formula & symmetry & theory & result \\
\hline
rhombohedral CdMoF6 & R-3 & WC & net spin moment 0.25 Bohr magnetons per atom \\
tetragonal Au15AgSn4 & P4/mmm & SG4 & volume 18.1 Å^3/atom \\